Nb4InTe4Se4 (F-43m), (001) surface, 5.5 Å film
functional: GGA-PBEsol
density of states N(E) averaged over approximately E_F ± 0.2 eV: 0.812 states/eV per atom

KCr3S5 (C2/m, No. 12), Cr-site Cd (site 1 of 4), 1-in-12 replacement
functional: r2SCAN+rVV10
remark: not the ground state
total spin moment per cell: 32 μ_B
maximum spin magnetic moment on a single atom: 3.101 μ_B